First-principles data

According to r²SCAN+rVV10, the reaction Hf(NMe2)4 → Hf(NMe2)3* + NMe2* (Hf(NMe2)4 = tetrakis(dimethylamido)hafnium) at a full inhibitor layer of butanoic acid (bound by nPrCOOH → C4H7O2* + ½ H2; 6.1 per nm²), less one molecule per cell, on clean Cu(111) surface (lateral cell area: 1.48 nm²) (remark: a surface atom is drawn up, over an unknown barrier; an unconfirmed saddle; the inhibitors move aside, over an unknown barrier) has a dTS(Hf–N), reacting atoms of 2.97 Å and a dTS(N–Cu), reacting atoms of 1.91 Å.